| Compound | Symmetry | System | Functional | Remark | Result |
|---|---|---|---|---|---|
| Si(111), with one OH on each top Si atom | - | ordered monolayer of the aminosilane C10H17NSi (O-H* + R-SiMe2(NMe2) → O-SiMe2R* + HNMe2, R = phenyl), 3.13 molecules per nm², 2 per cell | r2SCAN+rVV10 on rev-vdW-DF2 geometries | not checked against measurements; includes a rearrangement of the surface | reaction energy per molecule relative to the uncoated surface and gas-phase molecules (negative = favorable) -0.70 eV |
| intermediate in the formation of Ta(NH2)2Br3 and HBr from Ta(NH2)Br4 and NH3 by vapor-phase protonolysis | - | singlet, whose only reacting bonds are the old H-N and the new Ta-N | ωB97M-V//ωB97X-D3(BJ) | not checked against measurements | H(298 K) − ΣH(free reactants, 298 K) 16.5 kJ mol⁻¹ |
| atomic N adsorbed on GaN(10-10), with one F on each top Ga and one H on each top N | - | coverage 1.01 per nm², reacted: NH (with H from the surface, on Ga and N) | RPBE-D3//r2SCAN+rVV10 | not checked against measurements; other products may be lower | energy change on reactive adsorption of the gas-phase molecule (negative if exothermic) -1.98 eV |
| single W adatom on 1.5% biaxially tensile-strained Rh(111) | - | - | transition-state theory on PBEsol | not checked against measurements | adatom hop rate per path along the easy diffusion direction at 25 °C 31000 s⁻¹; adatom hop rate per path along the easy diffusion direction at 100 °C 1.2e+06 s⁻¹; adatom hop rate per path along the easy diffusion direction at 250 °C 8.1e+07 s⁻¹; adatom hop rate per path along the easy diffusion direction at 400 °C 8.3e+08 s⁻¹ |
| reaction SiH3Cl* → SiH2Cl* + H* on Si-terminated PtSi(011) (axes b < a < c) precovered with 3.8 CH3 per nm² | - | 1.58 nm² cell | rev-vdW-DF2 | not checked against measurements | reaction energy with each species adsorbed separately -1.29 eV |
| Ta2C | P-3m1 | calcium diffusion by exchange with a vacancy, on Ta's site, paired with a vacancy of Ta | PBEsol on r2SCAN geometries | not checked against measurements; activation energies built on it missed their lab check | migration barrier within the (001) plane 4.30 eV; upper bound on the migration barrier for three-dimensional diffusion 6.67 eV; highest transition-state energy among the impurity hops, referenced to the ground-state impurity–vacancy complex 2.95 eV |
| RhAl (CsCl prototype), Σ5 (310)[001] symmetric tilt GB, Ge on Al site | - | most stable site, one solute atom per 0.84 nm² | DFT (r2SCAN) | - | shortest Ge-Rh distance from the solute 2.51 Å; shortest Ge-Al distance from the solute 2.55 Å; atoms-in-molecules (AIM) charge of the Ge solute atom -0.02 e; Voronoi volume VV of solute Ge 14.2 Å³ |
| cyclo[CH(SiCl)CHCHCHCH] in the adsorbed state on the (210) facet of HfSi terminated by silicon (Miller indices for b < c < a) | - | - | rev-vdW-DF2 | - | longest C–C bond in the adsorbed species 1.49 Å |
| amorphous In-Ga-O with In:Ga = 1:2 | - | Ga atom (bonded to 4 O at 1.80 to 2.00 Å), defect-free, quenched sample 8 | DFT (r2SCAN) | such values missed their lab check; a learned potential made the glass | ⁷¹Ga quadrupolar coupling constant C_Q 22.1 MHz; η (EFG) 0.58 |
| amorphous SiOCN (hydrogen content 11 at.%, cell composition Si40O40N18C10H14) | - | reaction Si-C + H2S → Si-SH + H-C of one molecule with one Si-C bond, at one 1.98 Å bond picked for a low transition state and for a low product, with the attacked Si bonded to 2 O, 1 N and 1 C, and the leaving C to 2 H and 2 Si at angles of 97°, 109° and 140° to the bond | r2SCAN+rVV10 | barely checked against measurements; the glass is a bond-switching model; probably about 0.2 eV too low, to judge by coupled cluster on molecules | activation barrier ΔE‡ referenced to the molecule's most stable precursor state at the bond 1.04 eV |
| H diffusion along the Σ5 (001) twist grain boundary in bcc Mo | - | - | DFT (r2SCAN) | this method missed its lab check | sum of migration energy along [310] and any defect formation energy 0.37 eV; sum of migration energy along [-130] and any defect formation energy 0.37 eV; change in diffusion activation energy from bulk to boundary (direction of lowest activation energy) 0.20 eV; activation energy in the easiest direction minus the bulk value, plus the segregation energy -0.71 eV |
| monoclinic (P21/c) HfO2 with La on 3.12% of the cation sites and H on 1.56% of the anion sites | - | stress-free, one quasi-random Hf31LaO63H cell | r2SCAN+rVV10 | - | ECN of H 2.8; mean bond length around H 2.062 Å |
| interstitial N in the coincidence interface between Ta-terminated WC-type TaN(0001) and Si-terminated CoSi2(111) | - | most stable interstitial site, one solute atom per 0.86 nm², matched at 7:12 surface cells, rotated by 10.9°, TaN strained by -2.2% and -2.2% | DFT (r2SCAN) | not checked against measurements; an idealized interface, with no sites tried inside the TaN | segregation energy from its most stable form, which pushes one Co off its site into an interstice, in bulk CoSi2 (negative if bound) -2.24 eV |
| otherwise clean Ge(001)-2×1 with its in-plane lattice constant strained by −3.0% | - | reaction SiH2* → SiH* + H* (decomposition of an adsorbed fragment; the group's H moves to a surface Ge atom that is bonded to its site) bridging neighbouring atoms of two dimers in one row (Ge and Ge), 2.41 nm² cell | transition-state theory on r2SCAN+rVV10 | this method missed its lab check on barriers; a state with two lone dangling bonds may have a lower, spin-polarized form | log10 of the rate constant in s⁻¹ at 300 °C 3.4; log10 of the rate constant in s⁻¹ at 400 °C 4.8; log10 of the rate constant in s⁻¹ at 500 °C 5.9 |
| zircon-type ZrSiO4 | - | nitrogen at the oxygen position (NO), net spin 1 μB at charge +2 and 0 μB at charge +1, in a metastable form at charge +2 | DD-r2SCAN | one charge is never the lowest (negative U); the same atoms are lower as another defect | (2+/+) charge transition level above the VBM 1.70 eV; (2+/+) charge transition level below the CBM 5.98 eV |
| hydroxylated α-Al2O3(0001), with 15.3 bridging OH per nm² | - | band of the O-H stretch of weakly hydrogen-bonded OH bonded to two Al (the lower in wavenumber of 2 such; one mode per cell) at the reacting site after the step O-SiMe3* + Al2Me6 → O-Al2Me5* + SiMe4 (earlier: SiMe3(NMe2) binds at O-H and loses NMe2 as HNMe2), 1.4 nm² cell | r2SCAN+rVV10 | not checked against measurements; the product may have lower forms | IIR per cell (E ⊥ surface) 96 km/mol |